Calculated properties

1. Mo<sub>8</sub>Nb [I4/mmm]: r²SCAN ε<sub>1</sub> at 633 nm -1.3, ε″(633 nm) 30